First-principles data

yttrium scandium aluminum nitride (Y2Sc2AlN5) (R3m), point defect S_{N} (next to 6 Y), substituted fraction x = 1/15; r²SCAN (remark: doubtful: it includes the strain energy of another functional's geometry); substitution energy E_sub 1.34 eV
wurtzite GaN (P63mc), Al substituting for Ga, 1 in 24; r²SCAN; substitution energy E_sub -1.93 eV
MgO (Fm-3m), Zn substituting for Mg, 1 in 16; SevenNet-0 (machine-learned potential); substitution energy E_sub 2.69 eV
PtPdSe4 (P21/c), P substituting for Se (site 2 of 2), 1 in 16; LDA (remark: doubtful: it includes the strain energy of another functional's geometry); substitution energy E_sub -0.54 eV
copper zinc oxide (CuZnO2) (P3m1), point defect N_{O} (next to 3 Cu and 1 Zn), substituted fraction x = 1/18; PBEsol; substitution energy E_sub 2.71 eV
titanium carbide (Ti8C5) (R-3m), point defect Sc_{Ti} (3-fold site), substituted fraction x = 1/16; PET-MAD-S 1.6 (machine-learned potential); substitution energy E_sub 0.57 eV
magnesium zinc oxide (Mg3ZnO4) (Pm-3m), point defect In_{Mg}, substituted fraction x = 1/12; vdW-DF (remark: doubtful: it includes the strain energy of another functional's geometry); substitution energy E_sub 5.29 eV
aluminum arsenide (AlAs), point defect Si_{Al}, substituted fraction x = 1/16; PBE; substitution energy E_sub 1.96 eV